Computed values

At the HSE06 level, orthorhombic manganese metasilicate in Pmma (remark: not the ground state) shows a largest spin moment on one atom of 4.310 μB.
According to r2SCAN, orthorhombic ordered Hf0.5Zr0.5C in Pmmn has a lattice constant a of 3.306 Å, a lattice constant b of 4.676 Å, a lattice constant c of 6.613 Å, a density of 9.542 g/cm³ and a mean distance to the nearest neighbour of 2.327 Å.